[r2SCAN meta-GGA] Zr2VC3 in Immm (remark: doubtful: it includes the strain energy of another functional's geometry): alloy formation enthalpy from the Fm-3m parent compounds ZrC and VC = 146.6 meV per atom